According to PBEsol, InSn₄AuSb₄ (P2, no. 3) (at 6 gigapascals) has a longest center-to-vertex distance in the Au coordination polyhedron of 2.873 angstrom and a change in cell volume of -7.927 %.